DFT results

amorphous In-Ga-Zn-O (In:Ga:Zn = 2:1:3), Zn atom (bonded to 4 O; 2.70 Å from the defect) at an O vacancy holding two H (charge +2; as one H on metal and a hydroxyl; the missing O was bonded to 1 Ga and 3 Zn; nearest metals Zn at 1.9 Å, Zn at 2.0 Å, Zn at 2.3 Å, Ga at 3.1 Å and Zn at 3.4 Å) | LAK on r2SCAN geometries (remark: such values missed their lab check; a learned potential made the glass) | ⁶⁷Zn quadrupolar coupling constant C_Q: -21.6 MHz